[SevenNet-0 (machine-learned potential)] RuNiGe2 (P4/mmm), +3% equibiaxial strain in (001), other strain components zero: lowest zone-center optical phonon frequency (negative if imaginary) = -87.50 cm⁻¹
[GGA-PBEsol] rock-salt LuBi, ε = +1.6% along [111], all other strain components zero: lowest zone-center optical phonon frequency (negative if imaginary) = 116.0 cm⁻¹
[PET-OMAD-S (machine-learned potential)] Ta2O5 (Cmmm), uniaxially strained by +3% along [100]: lowest zone-center optical phonon frequency (negative if imaginary) = -48.56 cm⁻¹
[PET-OMat-S (machine-learned potential)] RhCo (P-6m2): lowest zone-center optical phonon frequency (negative if imaginary) = 162.8 cm⁻¹
[MACE-MPA-0+D3(BJ) (machine-learned potential)] ordered Sn0.25Si0.75O2 (Immm): lowest zone-center optical phonon frequency (negative if imaginary) = 131.8 cm⁻¹
[GGA-PBEsol] RhNiAl2 (P4/mmm), -1.2% biaxial strain in the (001) plane: lowest zone-center optical phonon frequency (negative if imaginary) = 154.9 cm⁻¹
[PET-OMat-S (machine-learned potential)] TaCrAlC (P63mc): lowest zone-center optical phonon frequency (negative if imaginary) = 67.12 cm⁻¹
[SevenNet-0 (machine-learned potential)] Na2NiVO4 (C2/m): lowest zone-center optical phonon frequency (negative if imaginary) = 110.5 cm⁻¹